First-principles data

Task: estimate the transition-state theory on r2SCAN+rVV10 (no better than guessing on published processes) result for the initial uptake of (1,3-cyclohexadiene)(p-cymene)ruthenium with no inhibitor on pristine Ru(0001) against hydroxylated m-ZrO2(-111) carrying 4.5 μ-OH per nm² (precursor partial pressure 10 Pa) (remark: this method missed its lab check on sticking probabilities; first steps on ideal surfaces, not a film's selectivity; the limits are for a further step that takes 1 s or no time; this approach missed its lab check on selectivity; uptake on Ru(0001) may be too high; uptake on ZrO2 may be too low).
Answer: lower estimate of log10 of the relative uptake rate, Ru(0001) vs. ZrO2, at T = 150 °C 4.9, lower estimate of log10 of the relative uptake rate, Ru(0001) vs. ZrO2, at T = 250 °C 5.1, lower estimate of log10 of the relative uptake rate, Ru(0001) vs. ZrO2, at T = 350 °C 5.1, upper estimate of log10 of the uptake rate on Ru(0001) relative to ZrO2 at 150 °C 13.4, upper estimate of log10 of the uptake rate on Ru(0001) relative to ZrO2 at 250 °C 13.7 and upper estimate of log10 of the uptake rate on Ru(0001) relative to ZrO2 at 350 °C 14.6